Formula, Space group, Theory, Result
TaAg5, P-62m, EAM (force field), C44 17.48 GPa; Poisson's ratio (Hill) 0.402; polycrystalline P-wave velocity 3.328 km s⁻¹; transverse sound velocity vt of the polycrystalline aggregate 1.348 km s⁻¹; Debye temperature from elastic constants 175.6 K
Ag4In3Sn3, P3m1, PET-OMat-S (machine-learned potential), C44 15.19 GPa; Poisson's ratio (Hill) 0.426
In4Al3As4Bi3, R3m, PET-OMAD-S (machine-learned potential), C44 14.52 GPa; Poisson's ratio (Hill) 0.337; polycrystalline P-wave velocity 3.448 km s⁻¹; transverse sound velocity vt of the polycrystalline aggregate 1.711 km s⁻¹; Debye temperature from elastic constants 184.9 K
Co3Mo2Al, P4/mmm, MACE-MPA-0 (machine-learned potential), C44 140.9 GPa; Poisson's ratio (Hill) 0.300; polycrystalline P-wave velocity 6.774 km s⁻¹; transverse sound velocity vt of the polycrystalline aggregate 3.622 km s⁻¹; Debye temperature from elastic constants 519.6 K